Simulation summary

second intermediate in the aqueous cleavage of the Si-N bond of SiF2-NH in the ring SiF2NH(SiH2NH)3 (a cluster model of silicon nitride) by HF with H3O⁺, 3 further explicit waters, etchant at 1 mol/L, its parts already together, associative path; at this point: adduct | B3LYP-D4/C-PCM | Si–N(leaving group) distance: 1.855 Å
α-cristobalite SiO2(101) surface with 4.9 single silanol groups per nm², C atom (in C6H18N3Ta; bonded to 3 H and N; one of 6 alike) of the adsorbed product of the step O-Ta(NMe2)4* + H → O-Ta(NMe2)3* + HNMe2 (earlier: Ta(NMe2)5 binds at O-H and loses NMe2 as HNMe2), 0.61 nm⁻² coverage | r2SCAN ΔSCF on r2SCAN+rVV10 geometries (remark: not checked against measurements; the product may have lower forms) | shift of the C 1s binding energy relative to C bonded to 3 H and N in gaseous Ta(NMe2)5: 0.40 eV | initial-state part of the C 1s shift (relative to C bonded to 3 H and N in gaseous Ta(NMe2)5): 0.87 eV | final-state (screening) part of the C 1s shift (relative to C bonded to 3 H and N in gaseous Ta(NMe2)5): -0.47 eV
MoC [P-6m2], Pt migration by the vacancy mechanism, on C's site, paired with a vacancy of C | r²SCAN (remark: this method missed its lab check; an upper bound) | activation energy of diffusion at a fixed vacancy concentration: 2.23 eV
N on O's site near the interface of amorphous Al2O3 on amorphous InGa3Zn2O8, 0.7 Å into the amorphous Al2O3 from interface 1, at a site bonded to 3 Al | HSE06 (remark: one site in one model; includes a wider rearrangement of the stack; not converged with the cell's size; this method missed its lab check; includes rebonding) | ΔQ (+1/0): 14.3 amu^½ Å
Si(100)-(2×1) slab, one OH plus one H per dimer, every OH on the same row side, etch step (*Si)2(*SiH)Si(OH) + HF(g) + HF(g) → (*Si)2SiF(OH) + *SiH2 + HF(g) (HF breaking the Si-Si dimer bond, with a second HF as the proton's relay), 1.18 nm² surface cell | HSE06-D3(BJ)//r2SCAN+rVV10 (remark: not checked against measurements; the surface is metastable, as it has a lower form) | initial-state coadsorption energy E_coads for both molecules (negative values indicate binding): -1.37 eV | ΔE_rxn (separated reactants → separated products): -1.25 eV | lowest reaction energy found among the sites, separated reactants to separated products: -1.31 eV | ΔE from separated reactants to adsorbed products, prior to desorption: -1.73 eV | E_des of the gaseous product: 0.48 eV
zircon-type ZrSiO4, vacancy–hydrogen defect pair (Va(O)–H(i)), charge -2, spin 1/2, about C1 symmetry, nucleus: Si with 4 O at 1.59 to 1.64 Å, 3.23 Å from the atom with the most spin | DD-PBE0 on HSE06 geometries (remark: the isotropic part lacks core polarization) | isotropic HFCC of ²⁹Si: -10.6 MHz | A_dip(²⁹Si) (A∥ = A_iso + 2A_dip): -0.86 MHz
SiBr2I* → SiBr2* + I* on the Sc/Si-terminated ScSi(010) surface (lattice constants c < a < b) | harmonic transition-state theory on optB88-vdW//rev-vdW-DF2 (remark: the same calculation in rev-vdW-DF2 missed its lab check on barriers; the saddle is mainly another motion than the bond's breaking; further bonds break past the saddle) | log10(kf/s⁻¹) at 200 °C: 11.9 | log10(kf/s⁻¹) at 300 °C: 12.0 | log10(kf/s⁻¹) at 400 °C: 12.1 | log10(k_rev/s⁻¹) at 300 °C, per site at unit coverages: 0.0
parallel bilayer of H-WTe2 on GaS in AbbA CaC stacking, stacking listed bottom to top, anions in uppercase, layers strained to a common in-plane lattice constant | HSE06-D3(BJ) on r2SCAN+rVV10 geometries (remark: not checked against measurements; sensitive to the layer spacing, which this method didn't relax) | energy relative to AbbA BcB stacking: -20 meV per unit cell
amorphous oxide of In and Zn in the atomic ratio 1:2, Zn atom (bonded to 4 O; 3.25 Å from the defect) at an O vacancy (charge 0; the missing O was bonded to 2 In and 1 Zn; nearest metals In at 1.6 Å, Zn at 1.6 Å, In at 2.1 Å, Zn at 2.9 Å and Zn at 3.2 Å) | LAK on r2SCAN geometries (remark: such values missed their lab check; a learned potential made the glass) | zinc-67 quadrupolar coupling C_Q: -21.1 MHz
pristine Ir(111) slab, band of the Ir-F stretch of F bonded to Ir (one mode per cell) at the reacting site after the step MoF6 → MoF5* + F*, cell area 1.0 nm² | rev-vdW-DF2 (remark: such values missed their lab check in r2SCAN+rVV10; the product may have lower forms) | ω_harm: 528 cm-1
AlN(0001), with three F for every four top Al atoms, ligand transfer F* + Hacac → acac* + HF, which hands acac to a top Al atom (originally bonded to 3 N and 3 F), 1.33 nm² cell | r2SCAN+rVV10 (remark: other bonds change too; the polar slab has an unscreened field; the product has a lower form) | bond distance of the new O–Al bond in the final state: 1.74 Å
O vacancy near the interface of HfO2/SiO2 on Si(001), 0.4 Å into amorphous SiO2 from interface 3 (second SiO2/HfO2 interface), site bonded to 2 Hf and 1 Si | TASK (remark: one site in one model; shallow levels aren't counted) | stable charge state throughout the Si band gap: 0.00 e
bare θ-TaN(0001), ending in Ta, ordered monolayer of the thiol C12H26S (R-SH → RS* + ½ H2, R = dodecyl), 3.84 molecules per nm², 2 per cell | r2SCAN+rVV10 on rev-vdW-DF2 geometries (remark: not checked against measurements) | work function of the bare surface: 5.24 eV
amorphous oxide of In and Ga in the atomic ratio 1:2, O atom (bonded to 1 In and 2 Ga; 2.86 Å from the defect) at interstitial H (charge -1; as a hydroxyl; nearest metals Ga at 2.4 Å, Ga at 2.5 Å, Ga at 2.8 Å, In at 2.9 Å and In at 3.2 Å) | HSE06 on r2SCAN geometries (remark: such values missed their lab check; a learned potential made the glass; metals trap two of the electrons, and in HSE06 such forms are almost never as stable as charge +1; includes a lasting rearrangement of the glass) | NQCC C_Q for ¹⁷O: 5.67 MHz
monoclinic HfO2 [P21/c], Ta on Hf's site next to interstitial H, net spin 1 μB at charge +1 and 0 μB at charge 0, in a metastable form at charge +1 | HISS + one-dimensional multiphonon theory with HSE06 coupling (remark: one charge is never the lowest (negative U); a lower electronic state was found; one vibration describes it poorly; other routes probably dominate; such values missed their lab check badly, and real capture can be far faster) | σn(T = 300 K) for direct multiphonon capture of an electron at a defect of charge +1: 1.9e-16 cm²
MoBr* on tetragonal MoSi2(110) (Mo/Si termination) | optB88-vdW//rev-vdW-DF2 (remark: the same calculation in rev-vdW-DF2 missed its lab check) | formation energy referenced to solid Mo and gas-phase HBr and H2: -0.51 eV
the reaction Ru(Me-amd)2(CO)2* + O* → Ru(CH3NC(CH3)NCH2)(Me-amd)(CO)2* + OH* on Ru(0001), Me-amd: N,N'-dimethylacetamidinate | r2SCAN+rVV10//rev-vdW-DF2 (remark: the same calculation in rev-vdW-DF2 missed its lab check; the barrier may be far too high, as the path may not begin at the reactant's lowest pose) | Ea relative to separately adsorbed reactants: 1.42 eV
bulk AlP (F-43m) in which Te substitutes for 6.25% of the P (N_Te = 1.5×10²¹ cm⁻³), periodic dopants in charge state q = 0, undoped lattice parameters from r2SCAN, w/o SOC | HSE06 on r2SCAN geometries (remark: not checked against measurements) | Fermi level relative to the conduction band minimum: 0.491 eV
4H-SiC(0001), with one H on each top Si atom, after replacing 12.2 H per nm² by Cl, 0.98 nm² cell | RPBE//r2SCAN+rVV10 (remark: a rebuilt layer, which a real surface needn't reach; on the hexagonally stacked one of this polytype's two terraces; r2SCAN+rVV10 missed its lab check on level shifts) | modification-induced vacuum level shift, measured against the potential deep inside the slab: 0.58 eV
hydroxylated anatase TiO2(001), with 4.7 terminal OH per nm², adsorbed product of the step O-H* + O-TiI3* → (O)2TiI2* + HI (earlier: TiI4 binds at O-H and loses I as HI), coverage 0.78 per nm² | r2SCAN on r2SCAN+rVV10 geometries (remark: the real surface's full reconstruction is left out; the product may have lower forms) | adsorbate-induced VL shift vs. the surface before adsorption: 0.16 eV
hafnium(IV) carbide [No. 225], niobium substituting for hafnium, chemical potentials bounded by the elemental phases or spontaneous vacancy formation, competing compounds not considered | PBEsol on r2SCAN geometries (remark: not checked against measurements) | dissolution energy of Nb from bulk Nb (Hf-rich): -0.26 eV | dissolution energy of Nb from bulk Nb (C-rich): -1.48 eV
homogeneous gas reaction in which Al(CH3)2Cl and GeH4 swap ligands to yield AlH(CH3)Cl and GeH3CH3 | ωB97X-D3(BJ) | activation entropy at 298 K and 1 bar relative to the separated reactants on the singlet surface: -159.7 J/(mol K) | ΔZPE‡ (singlet, relative to separated reactants): 10.4 kJ mol⁻¹
reaction MoH2Cp2* → MoHCp2* + H* on Mo(321) precovered with 10.8 O per nm², surface cell area 1.67 nm² | harmonic transition-state theory on RPBE//rev-vdW-DF2 (remark: an adsorbate's ring lies on the surface, and has nearly left its metal; an adsorbed state may be short-lived; it may split as it lands; no saddle, as the path falls straight to the products; may be too fast, as any rise to the separated fragments isn't counted; the reactant is unbound in this method, so this means little) | log10(kf/s⁻¹) at 200 °C: 12.1 | log10(kf/s⁻¹) at 300 °C: 12.2 | log10(kf/s⁻¹) at 400 °C: 12.3
vacancy on the Ga site near the interface of Al2SiO5 and GaN (0001), 0.8 Å into the GaN from interface 1 (Ga-face (0001) GaN against Al2SiO5), site bonded to 3 N + 1 O | TASK (remark: one site in one model; the defect moves or rebonds away from this site; includes a wider rearrangement of the stack; not converged with the cell's size; the same calculation in HSE06 missed its lab check) | effective U for charge state +3: 1.49 eV | effective U for charge state +2: 0.17 eV
third transition state for In–As bond cleavage in In(OH)2(H2O)-AsH2 (InAs cluster model) by HF in water, 1 further explicit water, etchant at 1 mol/L, a path on which the metal first binds the new group; at this point: In-As breaks | B3LYP-D4/C-PCM | In–As(leaving group) distance: 3.602 Å | imaginary frequency magnitude: 49 cm-1
gallium mononitride [No. 186], Ga PKA, wurtzite, PKA bonded to 4 N, 192-atom supercell at 0 K, recoil along [-0.52 1 -0.48 0.13], 41° from the nearest bond direction, impact parameter 0.5 Å to the Ga atom 3.2 Å ahead, single trajectory at 46.9 eV recoil energy | r2SCAN molecular dynamics | kinetic energy of the primary knock-on atom at 652.46 fs: 0.23 eV
bare C54-phase TiSi2(001), surface Ti atom (bonded to 7 Si, and to F and C of the adsorbate; level with the adsorbate-free surface's top heavy atom; one of 2 alike) beside intact adsorbed CF2, 0.64 nm⁻² coverage | RPBE ΔSCF on r2SCAN+rVV10 geometries (remark: its lab check passed, but had no case like this; the thin slab distorts; the surface is metastable, as it has a lower form; at best metastable, as a reacted form is lower) | Ti 2p3/2 relative binding energy (substrate line set to zero): 0.48 eV
transition state of the gas-phase protolysis Rh(CH2CHCHCH2)Cp + CH3CH2OH → Rh(CH2CHCHCH2)(CH3CH2O) + CpH, reaction path with spin multiplicity 1 | ωB97X-D3(BJ) | r(Rh–C) for the bond being broken: 2.35 Å | Mayer bond order (MBO) of the Rh–C bond being broken: 0.78 | r(H–O) for the bond being broken: 1.29 Å | Mayer bond order (MBO) of the H–O bond being broken: 0.33 | forming Rh–O bond length: 2.02 Å | Rh–O Mayer bond order (forming bond): 0.38
α-Al2O3(0001) (hydroxylated, bridging OH: 15.3 nm⁻²), band of the O-H stretch of hydrogen-bonded OH bonded to two Al (2 modes per cell) at the reacting site before the step O-H* + (O)2MoF4* → (O)3MoF3* + HF (earlier: MoF6 binds at O-H and loses F as HF, then the grafted group loses F as HF to another O-H), cell area 1.4 nm² | PBEsol | average length of the stretching bonds: 0.985 Å
wurtzite GaN with Mg on 8.33% of the cation sites and Zr on 8.33% of the cation sites, (0001) film at +2% biaxial strain, one quasi-random Ga40Mg4Zr4N48 cell, lowest unconstrained path found for polarization reversal in 48 formula units | r²SCAN (remark: not checked against measurements) | ferroelectric switching energy barrier: 89.0 meV per formula unit
diamond-cubic germanium [No. 227], vacancy–hydrogen defect pair (Va(Ge)–H(i)), at the measured lattice, charge -2, spin 1/2, about Cs symmetry, nucleus: Ge with 4 Ge at 2.46 to 2.54 Å, 2.54 Å from the atom with the most spin, mean of 2 alike | HSE06 (remark: probably depends on the cell's size; sensitive to the k-mesh) | integrated spin magnetization in the atom's Voronoi volume: 0.067 electrons | PAW-sphere s spin population of the atom: 0.008 electrons | p-orbital spin population in the atom's PAW sphere: 0.031 electrons | d contribution to the site's PAW-sphere spin magnetisation: 0.002 electrons
copper dialuminide [No. 140], freestanding (100) thin film (t = 0.8 nm), atomic layers: 8, termination: Al on both faces, as-cut spacing to next Al layer: 1.09 Å, adsorbate: ordered N on top face, coverage: 3.5 atoms/nm² | RPBE on rescaled r2SCAN geometries (remark: partly reconstructed from the ideal cut) | DOS at EF per conductor atom: 0.392 states/(eV atom)